With a mean-field microkinetic model on rev-vdW-DF2 (worse than guessing on published processes), we obtain for thermal atomic layer deposition of Mo on the (321) face of molybdenum from allyldicarbonyl(cyclopentadienyl)molybdenum(II) and then H2O (doses: 10 Pa for 2 s then 100 Pa for 10 s, with 5 s purges) (remark: this model missed its lab check; every site acts as a step edge in the model; the precursor already loosens a ligand as it lands; the model has no sink for the precursor's carbon, so any that stays limits growth; saturation is unsure, as dense layers rebuild the surface; self-limited growth, with solid Mo2C favoured) a net GPC (Mo, 300 °C) of 1.2 atoms/nm².